{"compound": "Co4Nb3TaGe4", "space_group": "P-43m", "method": "HSE06", "remark": "doubtful: it includes the strain energy of another functional's geometry", "energy relative to the composition-weighted average of NbCoGe and TaCoGe in their F-43m forms [meV per atom]": -0.390}
{"compound": "Ta3NbCo4Ge4", "space_group": "P-43m", "method": "OFR2", "energy relative to the composition-weighted average of NbCoGe and TaCoGe in their F-43m forms [meV per atom]": -0.315}